Calculated properties

hexagonal silicon carbide (SiC) (P63mc, #186), wurtzite structure, in shear on (0001) along [1-100], other stresses relaxed / DFT-r2SCAN / frequency of the softest non-translational phonon mode in a small supercell under 28% shear strain (negative values denote imaginary modes) 3.27 THz